r2SCAN predicts that Gd incorporated on the In sublattice in cubic InAs [F-43m] (charge state q = 0) has a gadolinium–arsenic distance for the 4 closest arsenic neighbors of 2.78 angstrom.